Simulation summary

At the r2SCAN+rVV10 level, AuLaSrSe₃ [P2₁/m] shows an effective mass of electrons of 0.29 m_e. According to r2SCAN, SnPt₆Nb [P4/mmm] has a volume per atom of 16 Å3/atom. According to r2SCAN, Tl₃Rh₂Ca₂ [C2/m] has a reflectance at 450 nm of 51 %, a reflectance at 550 nm of 51 %, a reflectance at 633 nm of 54 % and a reflectance at 650 nm of 54 %. According to r2SCAN, CdAgO₂ [C2/m] has a ratio of bulk modulus to shear modulus of 3.70, a longitudinal sound velocity of 4.63 km/s, a transverse sound velocity of 2.06 km/s, an average speed of sound of 2.33 km/s, a θ_Debye of 295 K and a minimum lattice thermal conductivity κ_min of 0.88 W/m·K.